Computed values

With r²SCAN+rVV10, we obtain for a free-standing (111) slab of monoclinic (P21/c) Hf0.5Zr0.5O2 with 3 cation layers (Hf and Zr alternating plane by plane, 4 surface O swapped for 2 F apiece on each side of a cell of area 49 Å²) (remark: not checked against measurements; the k-mesh can miss a band edge) an electron affinity measured from the bulk EC to the mean of the two surface vacuum levels of 5.67 eV.
With HSE06-D3//r²SCAN+rVV10, we obtain for the CO adsorption complex on OH-covered amorphous InGaZnO4, with 6.9 OH groups/nm² (coverage 0.86 per nm², reacted: CHO2 (with OH from the surface, on In and Zn)) (remark: not checked against measurements; one small patch, and a learned potential made the glass; the surface is metastable, as it has a lower form; other products may be lower) an adsorption energy with surface reaction, referenced to the gas-phase molecule (exothermic negative) of -0.56 eV.
With DFT-HSE06, we obtain for diffusion of oxygen-site chlorine via oxygen vacancies in magnesium oxide (MgO) (path: the lowest for long-range travel, charge +1) (remark: a rival form or path lies close; not checked against measurements) a lowest eigenvalue of the saddle-point elastic dipole tensor relative to the orientation-averaged ground state (positive for lattice expansion) of 6.7 eV, a middle eigenvalue of ΔP = P_saddle − ⟨P_ground state⟩, with ⟨ ⟩ the average over orientations (positive for lattice expansion) of 8.9 eV and a largest eigenvalue of ΔPij = Pij(saddle) − ⟨Pij(ground state)⟩ averaged over orientations (positive for lattice expansion) of 18.8 eV.
Calculations on Si3Ge:Al (P-4m2, [Al] = 1.9×10²⁰ cm⁻³, 1.56% of Ge sites) (ordered alloy, neutral dopants in a periodic supercell, undoped r2SCAN lattice parameters, without SOC) with TASK on r²SCAN geometries (remark: not checked against measurements) yield an EV − EF of 0.129 eV and a conduction band minimum relative to the Fermi level of 0.862 eV.
Calculations on the gas-phase dissociative ionization e⁻ + InCl(NEt2) → InCl + NEt2⁺ (rearranged) + 2 e⁻ with PBE0-D3(BJ)//ωB97X-D3(BJ) (remark: not checked against measurements) yield a thermodynamic threshold (T = 0 K) of 5.72 eV.
Calculations on Al_W-V_W pair in Al-W compound Al5W (P6_322, #182) with DFT-r2SCAN (remark: this method missed its lab check on diffusion in compounds; its lowest form is Al vacancy plus 2 × Al on W's site; uses lower magnetic states in which it wasn't relaxed) yield a diffusion barrier along [001] with the lowest metastable state along the pathway as the energy zero of 4.52 eV.
With PBE0-D3(BJ)//ωB97X-D3(BJ), we obtain for the gas-phase dissociative ionization e⁻ + SeCl(OEt) → SeCl + OEt⁺ (rearranged) + 2 e⁻ (remark: not checked against measurements) a thermodynamic threshold (T = 0 K) of 8.60 eV.
Calculations on the reaction HCO* → CO* + H* on Al/Co-terminated CoAl(110) with rev-vdW-DF2 (remark: this method missed its lab check; the saddle is mainly another motion than the bond's breaking) yield an Ea from the adsorbed reactant of 0.62 eV.
Calculations on the reaction SiH2* → SiH* + H* on Co/Si-terminated CoSi(100) with RPBE//rev-vdW-DF2 (remark: the top lies below the separated reactants or products) yield an Ea from the adsorbed reactant of 0.21 eV.
With r²SCAN-D4//ωB97X-D3(BJ), we obtain for the gas-phase ion-pair formation e⁻ + GaMeI2 → GaI2⁻ + CH3⁺ + e⁻ (remark: not checked against measurements) a thermodynamic threshold (T = 0 K) of 9.85 eV.
Calculations on a C atom (in C2H5; bonded to 3 H and C) of reacted RuCpEt(CO)2 (split into C7H5O2Ru (on Ru) and C2H5 (on Ru)) on Ru(0001), with a quarter layer of O in hcp hollows (2×2) (coverage 0.99 per nm²) with PBEsol ΔSCF on r²SCAN+rVV10 geometries (remark: not checked against measurements; other products may be lower) yield a core-level C 1s binding-energy shift (relative to C bonded to 3 H and C in gaseous RuCpEt(CO)2, after adding the adsorbate-free surface's work function) of -0.66 eV.
Calculations on Ba on Zr's site in monoclinic ZrO2 (P21/c) (in the growth that favours it most, with chemical potentials relative to the elements of -5.63 eV for Ba and -9.04 eV for Zr) with r²SCAN with HSE06 band edges + a polaron self-interaction correction (remark: not converged with the cell's size; not checked against measurements) yield an energy of formation for net charge -1 with the electron chemical potential at the VBM of 6.82 eV.